Crystal	Case	Method	Remark	Result
wz-GaN:Mg,Sn with 16.7% Mg and 16.7% Sn as percentages of all cation sites	no applied stress, one quasirandom Ga32Mg8Sn8N48 supercell, single-domain homogeneous reversal by way of the h-BN-type structure	r2SCAN+rVV10	not checked against measurements	switching barrier 344.1 meV per formula unit; energy of the reversed state relative to the start, with the dopants left in place -1.3 meV per formula unit; spontaneous polarization (half the charge switched along c) 126.2 μC/cm²
Pca2₁ ZrO2 with Si on 3.12% and Ti on 3.12% of the cation sites	zero pressure, single Zr30SiTiO64 SQS realization, lowest switching path found with all atoms free to move independently, 32 f.u.	LDA	not checked against measurements; the polar phase is strongly distorted	switching barrier 0.2 meV per formula unit
Pca2₁ HfO2 with Sr on 6.25% and Nb on 12.5% of the cation sites	zero pressure, single Hf26Nb4Sr2O64 SQS realization, lowest switching path found with all atoms free to move independently, 32 f.u.	r2SCAN	not checked against measurements	switching barrier 26.2 meV per formula unit
Pca2₁ ZrO2 with 6.25% Ga on cation sites, compensated by vacancies on 1.56% of O sites	biaxially strained (0%) (001) film, single Zr30Ga2O63 SQS, coherent polarization reversal by exchange of the polar and nonpolar spacer layers	HSE06 on r2SCAN+rVV10 geometries	not checked against measurements	switching barrier 23.4 meV per formula unit
polar orthorhombic (Pca21) ZrO2 with Sc on 12.5% of the cation sites and compensating vacancies on 3.12% of the O sites	(111) film at 0% biaxial strain, one quasi-random Zr28Sc4O62 cell, uniform polarization reversal with the polar and spacer layers swapping roles	HSE06 on r2SCAN+rVV10 geometries	not checked against measurements; the polar phase is strongly distorted	switching barrier 27.7 meV per formula unit
Pca2₁ Hf0.5Zr0.5O2 with Al on 6.25% and W on 3.12% of the cation sites	cell relaxed to zero stress, single Zr15Hf14Al2WO64 SQS, all units switched together via the tetragonal structure	r2SCAN	not checked against measurements; the tetragonal structure is distorted	switching barrier 30.6 meV per formula unit; energy of the reversed state relative to the start, with the dopants left in place 13.1 meV per formula unit; spontaneous polarization (half the charge switched along c) 42.5 μC/cm²
In-substituted wurtzite GaN (16.7% cation-site substitution)	(0001) film, εxx = εyy = -3%, single SQS cell (Ga40In8N48), lowest unconstrained switching pathway found, 48 f.u. switched	r2SCAN	not checked against measurements	switching barrier 127.5 meV per formula unit
polar orthorhombic (Pca21) ZrO2 with N on 3.12% of the anion sites and compensating vacancies on 1.56% of the O sites	(111) film at 0% biaxial strain, Zr32O61N2 cell, uniform polarization reversal with the polar and spacer layers swapping roles	PBEsol	not checked against measurements	switching barrier 50.9 meV per formula unit; energy of the reversed state relative to the start, with the dopants left in place 34.7 meV per formula unit; spontaneous polarization (half the charge switched along c) 51.4 μC/cm²
wurtzite-structure AlN with 6.25% anion-site occupancy by oxygen and 2.08% charge-compensating metal-site vacancies	(0001) film at 0% biaxial strain, Al47N45O3 cell, uniform polarization reversal through the layered hexagonal structure	LDA	not checked against measurements	switching barrier 372.4 meV per formula unit; energy of the reversed state relative to the start, with the dopants left in place 0.0 meV per formula unit
wurtzite AlN carrying Hf on the cation sublattice at 2.08% site occupancy and C on the anion sublattice at 2.08% site occupancy	zero pressure, single Al47HfCN47 SQS realization, lowest switching path found with all atoms free to move independently, 48 f.u.	r2SCAN	not checked against measurements	switching barrier 82.4 meV per formula unit
Pca2₁ HfO2 with Al on 6.25% and W on 3.12% of the cation sites	zero pressure, single Hf29Al2WO64 SQS realization, lowest switching path found with all atoms free to move independently, 32 f.u.	LDA	not checked against measurements	switching barrier 42.0 meV per formula unit
Pca2₁ ZrO2 with 6.25% Ba on cation sites, compensated by vacancies on 3.12% of O sites	(001) film, εxx = εyy = +2%, single SQS cell (Zr30Ba2O62), lowest unconstrained switching pathway found, 32 f.u. switched	LDA	not checked against measurements	switching barrier 35.7 meV per formula unit
Pca2₁ ZrO2 with 3.12% Zn on cation sites, compensated by vacancies on 1.56% of O sites	0% biaxially strained (001) film, disorder represented by a single Zr31ZnO63 SQS, concerted polarization flip via Pbcm as the oxygens pass between cations from one side of their plane to the other	PBEsol	not checked against measurements	switching barrier 129.1 meV per formula unit; energy of the reversed state relative to the start, with the dopants left in place 0.0 meV per formula unit; spontaneous polarization (half the charge switched along c) 65.8 μC/cm²
polar Pca2₁ phase of Hf0.5Zr0.5O2 with 12.5 cat.% Ti	biaxially strained (0%) (111) film, single Hf14Zr14Ti4O64 SQS, coherent polarization reversal by exchange of the polar and nonpolar spacer layers	r2SCAN+rVV10	not checked against measurements; another path to the same state is lower	switching barrier 57.3 meV per formula unit
wurtzite Zn0.67Mg0.33O with 8.33% of the anions replaced by S	no applied stress, one quasirandom Zn32Mg16O44S4 supercell, single-domain homogeneous reversal by way of the h-BN-type structure	r2SCAN	not checked against measurements	switching barrier 104.0 meV per formula unit; energy of the reversed state relative to the start, with the dopants left in place 7.1 meV per formula unit; spontaneous polarization (half the charge switched along c) 79.8 μC/cm²
Pca2₁ HfO2 with Y on 3.12% and V on 3.12% of the cation sites	zero pressure, single Hf30YVO64 SQS realization, uniform (no nucleation or domain walls) switching via Pbcm with through-plane O displacement past the cations	r2SCAN	not checked against measurements	switching barrier 170.9 meV per formula unit; energy of the reversed state relative to the start, with the dopants left in place -0.4 meV per formula unit; spontaneous polarization (half the charge switched along c) 73.5 μC/cm²
Pca2₁ ZrO2 with Ca on 6.25% and Ta on 12.5% of the cation sites	zero pressure, single Zr26Ta4Ca2O64 SQS realization, uniform (no nucleation or domain walls) switching via Pbcm with through-plane O displacement past the cations	r2SCAN+rVV10	not checked against measurements	switching barrier 129.5 meV per formula unit; energy of the reversed state relative to the start, with the dopants left in place 3.1 meV per formula unit; spontaneous polarization (half the charge switched along c) 68.9 μC/cm²
Pca2₁ Hf0.25Zr0.75O2 with 6.25% Ba on cation sites, compensated by vacancies on 3.12% of O sites	zero pressure, single Zr23Hf7Ba2O62 SQS realization, uniform (no nucleation or domain walls) switching via Pbcm with through-plane O displacement past the cations	LDA	not checked against measurements	switching barrier 119.2 meV per formula unit; energy of the reversed state relative to the start, with the dopants left in place 0.4 meV per formula unit; spontaneous polarization (half the charge switched along c) 59.7 μC/cm²
wurtzite GaN with Mg on 25% of the cation sites and Mo on 8.33% of the cation sites	stress-free, one quasi-random Ga32Mg12Mo4N48 cell, lowest unconstrained path found for polarization reversal in 48 formula units	r2SCAN+rVV10	not checked against measurements	switching barrier 89.1 meV per formula unit
Pca2₁ HfO2 with Ca on 6.25% and Ta on 12.5% of the cation sites	mechanically free, single SQS configuration Hf26Ta4Ca2O64, uniform polarization flip, spacer layers turn polar and polar layers turn into spacers	PBEsol	not checked against measurements	switching barrier 66.9 meV per formula unit; energy of the reversed state relative to the start, with the dopants left in place 4.0 meV per formula unit; spontaneous polarization (half the charge switched along c) 53.6 μC/cm²
Pca2₁ Hf0.5Zr0.5O2 with 3.12% Sr on cation sites, compensated by vacancies on 1.56% of O sites	-1% biaxially strained (111) film, disorder represented by a single Zr16Hf15SrO63 SQS, concerted polarization flip via Pbcm as the oxygens pass between cations from one side of their plane to the other	PBEsol	not checked against measurements	switching barrier 143.3 meV per formula unit; energy of the reversed state relative to the start, with the dopants left in place 0.4 meV per formula unit; spontaneous polarization (half the charge switched along c) 64.1 μC/cm²
wurtzite GaN with Be on 25% of the cation sites and Zr on 25% of the cation sites	stress-free, one quasi-random Ga24Be12Zr12N48 cell, uniform polarization reversal through the layered hexagonal structure	HSE06 on r2SCAN+rVV10 geometries	not checked against measurements	switching barrier 216.1 meV per formula unit
polar orthorhombic (Pca21) Hf0.5Zr0.5O2 with N on 3.12% of the anion sites and compensating vacancies on 1.56% of the O sites	(001) film at -2% biaxial strain, one quasi-random Hf16Zr16O61N2 cell, lowest unconstrained path found for polarization reversal in 32 formula units	LDA	not checked against measurements; the path passes a structure below both polar states	switching barrier 39.9 meV per formula unit
Pca2₁ HfO2 with Sr on 3.12% and W on 3.12% of the cation sites	mechanically free, single SQS configuration Hf30SrWO64, uniform polarization flip, spacer layers turn polar and polar layers turn into spacers	PBEsol	not checked against measurements; another path to the same state is lower	switching barrier 67.7 meV per formula unit
polar Pca2₁ phase of Hf0.5Zr0.5O2 with 6.25 cat.% Sn	-2% biaxially strained (111) film, disorder represented by a single Hf15Zr15Sn2O64 SQS, concerted polarization flip via Pbcm as the oxygens pass between cations from one side of their plane to the other	HSE06 on r2SCAN+rVV10 geometries	not checked against measurements	switching barrier 159.6 meV per formula unit
wurtzite ZnO with Mn on 33.3% of the cation sites	stress-free, one quasi-random Zn32Mn16O48 cell, uniform polarization reversal through the layered hexagonal structure	r2SCAN+rVV10	not checked against measurements; an electronic state is unsure; a structure has almost no gap, so the k-mesh may be too coarse	switching barrier 72.3 meV per formula unit; energy of the reversed state relative to the start, with the dopants left in place 0.1 meV per formula unit
polar orthorhombic (Pca21) ZrO2 with Sr on 3.12% of the cation sites and Mo on 3.12% of the cation sites	stress-free, one quasi-random Zr30SrMoO64 cell, uniform polarization reversal with oxygen crossing the cation planes, through Pbcm	HSE06 on r2SCAN+rVV10 geometries	not checked against measurements	switching barrier 155.0 meV per formula unit
Pca2₁ Hf0.5Zr0.5O2 with 3.12% Ba on cation sites, compensated by vacancies on 1.56% of O sites	(001) film, 0% biaxial strain, Zr16Hf15BaO63 SQS cell, homogeneous polarization switching via the tetragonal phase	HSE06 on r2SCAN+rVV10 geometries	not checked against measurements; the tetragonal structure is no minimum here, so the path may pass by others	switching barrier 61.5 meV per formula unit
cation–anion codoped Pca2₁ HfO2 (Al on 3.12% of cation sites, H on 1.56% of anion sites)	zero pressure, single Hf31AlO63H SQS realization, uniform (no nucleation or domain walls) switching via Pbcm with through-plane O displacement past the cations	LDA	not checked against measurements	switching barrier 155.5 meV per formula unit; energy of the reversed state relative to the start, with the dopants left in place 18.3 meV per formula unit; spontaneous polarization (half the charge switched along c) 69.5 μC/cm²
Pca2₁ Hf0.5Zr0.5O2 with 12.5% Gd on cation sites, compensated by vacancies on 3.12% of O sites	-2% biaxially strained (001) film, disorder represented by a single Hf14Zr14Gd4O62 SQS, concerted polarization flip via Pbcm as the oxygens pass between cations from one side of their plane to the other	r2SCAN	not checked against measurements	switching barrier 180.8 meV per formula unit; energy of the reversed state relative to the start, with the dopants left in place 27.7 meV per formula unit; spontaneous polarization (half the charge switched along c) 70.6 μC/cm²
wurtzite BeO with Zn on 8.33% of the cation sites	stress-free, one quasi-random Be44Zn4O48 cell, uniform polarization reversal through the layered hexagonal structure	PBEsol	not checked against measurements	switching barrier 278.1 meV per formula unit; energy of the reversed state relative to the start, with the dopants left in place 0.1 meV per formula unit
wz-AlN:Ca,Zr with 16.7% Ca and 16.7% Zr as percentages of all cation sites	uniform switching path through layered-hexagonal, (0001) film, ε_biax = -1%, one quasirandom Al32Ca8Zr8N48 cell	r2SCAN	not checked against measurements	switching barrier 371.0 meV per formula unit; energy of the reversed state relative to the start, with the dopants left in place -15.0 meV per formula unit; spontaneous polarization (half the charge switched along c) 116.8 μC/cm²